Compound & Space group & System & Functional & d_NN(N), bulk, q = +1 [Å] & Löwdin atomic charge on N in the bulk (q = +1) [e] \\
\hline
SiC & P63mc & N_Si at the Si core of the basal-plane 30° Shockley partial dislocation, 4H polytype, Burgers vector 1/3⟨1-100⟩, line along ⟨11-20⟩, glide plane (0001), core structure: glide set, with its core atoms paired along the line, one defect per 12.3 Å of line & DFT (r2SCAN) & 1.67 & 0.05 \\